HfSn₂S₂Se₄ (No. 156), P_S (next to 3 Hf), 1 out of 8 by rVV10 => energy of substitution 2.41 eV
SrBi₂O₄ (No. 12), H_O (site 3 of 4), 1 out of 16 by r2SCAN+D3(BJ) => energy of substitution 4.42 eV
Ag4SSe (P4mm), Pb substituting for Ag, 1 in 16 by DFT-r2SCAN => energy of substitution 0.49 eV
Ra₂ScSbO₆ (No. 225), Mg_Sc, 1 out of 4 by DFT-PBEsol => energy of substitution 4.43 eV
Mg₂CuGaS₄ (No. 121), Se_S, 1 out of 16 by SevenNet-0 (machine-learned potential) => energy of substitution 0.32 eV
FrCdCl₃ (No. 221), In_Cd, 1 out of 8 by PET-MAD-S 1.6+D3(BJ) (machine-learned potential) => energy of substitution 0.72 eV
Hf₂CSn (No. 166), Y_Hf, 1 out of 14 by DFT-r2SCAN => energy of substitution -0.05 eV
TiTaRu₂ (No. 65), Nb_Ti (site 2 of 2), 1 out of 6 by DFT-PBEsol => energy of substitution 1.28 eV
HfPd₂In (No. 123), Mg_In, biaxially strained by +1.6% in the ordered crystal's own (001) plane, 1 out of 8 by DFT-PBEsol => energy of substitution -0.22 eV
Zr₄GaSb (No. 124), Al_Ga, 1 out of 4 by r2SCAN+SOC (remark: doubtful: it includes the strain energy of another functional's geometry) => energy of substitution 0.48 eV
Y₂GaSi₂ (No. 127), Zn_Ga, 1 out of 6 by SevenNet-l3i5 (machine-learned potential) => energy of substitution 0.10 eV
rutile-type ruthenia, Br_O, 1 out of 16 by optB88-vdW (remark: doubtful: it includes the strain energy of another functional's geometry) => energy of substitution 3.89 eV
WAlO4 (C2/m), P substituting for O (site 3 of 3), 1 in 24 by DFT-HSE06 => energy of substitution 9.06 eV
Cs₂PbO₂ (No. 2), K_Cs (site 3 of 4), 1 out of 16 by DFT-r2SCAN => energy of substitution 0.09 eV
PtIn6 (P4/mmm), Pd substituting for Pt, 1 in 4 by DFT-PBEsol => energy of substitution 0.11 eV
Cu4Zn5 (I4/mmm), Hg substituting for Zn (next to 6 Cu and 6 Zn), 1 in 15 by MACE-MPA-0 (machine-learned potential) => energy of substitution 0.79 eV
SrTiP2O8 (C2/c), As substituting for P, 1 in 8 by PET-OMat-S (machine-learned potential) => energy of substitution 4.14 eV
LaYPt2 (Amm2), Ca substituting for La, 1 in 6 by DFT-r2SCAN => energy of substitution 0.55 eV
C15 TaCo₂ (No. 227), Ti_Co, 1 out of 16 by DFT-PBEsol => energy of substitution -0.13 eV
Ba3SrNb2O9 (P-3m1), Au substituting for Nb, 1 in 4 by DFT-r2SCAN (remark: doubtful: two programs disagree under PBEsol) => energy of substitution 10.87 eV
Cu2ZnSiSe2Te2 (C2), Ge substituting for Si, 1 in 4 by MS-B86bl (remark: doubtful: it includes the strain energy of another functional's geometry) => energy of substitution 0.09 eV
Ta3B2 (P4/mbm), Hf substituting for Ta (12-fold site), 1 in 24 by DFT-PBEsol => energy of substitution 0.74 eV
β-KP2SbSe6 (P21), Ca substituting for K, 1 in 4 by DFT-HSE06 (remark: doubtful: it includes the strain energy of another functional's geometry) => energy of substitution -0.21 eV
LaPt₂Ga (No. 62), Al_Pt (5-fold site), 1 out of 16 by DFT-PBEsol => energy of substitution 0.81 eV